Computed values

crystal & space group & case & functional & result & experimental value \\
\hline
orthorhombic K$_{3}$H$_{2}$F & Immm, #71 & at 1.5 gigapascals & HSEsol+SOC & calculated smallest direct gap 5.101 eV & - \\
rhombohedral BeMg$_{3}$STe$_{3}$ & R3m, #160 & - & mBJ & calculated smallest direct gap 2.832 eV & - \\
rhombohedral AuGeAs & R3m, #160 & with the lattice vectors of AuSiAs & MS2 & calculated smallest direct gap 1.210 eV & - \\
ZnB₂GeO₆ & No. 148 & - & B3LYP & calculated smallest direct gap 6.115 eV; arithmetic mean of the Voigt and Reuss shear moduli 80.81 GPa; E$_{Hill}$ 209.1 GPa; C$_{11}$ 388.3 GPa; C$_{12}$ 134.2 GPa; C$_{13}$ 79.55 GPa & - \\
orthorhombic Ga$_{3}$AlN$_{2}$P$_{2}$ & Cmm2, #35 & - & HSE & calculated smallest direct gap 0.466 eV & - \\
rhombohedral Li$_{3}$MoO$_{3}$F$_{3}$ & R3, #146 & - & GGA-PBEsol & calculated smallest direct gap 4.198 eV & - \\
27R-SiC & - & +3% axial strain in the [1$\bar{1}$00] direction & HSE & calculated smallest direct gap 4.095 eV; elastic strain energy 13.98 meV per atom; σ$_{uniaxial}$ (tensile > 0) 14.40 GPa & unstrained SiC (cubic, F-43m): smallest direct gap = 6.0 eV (300 K) \\
CaP & P-62m & - & HSE03+SOC & calculated smallest direct gap 1.574 eV & - \\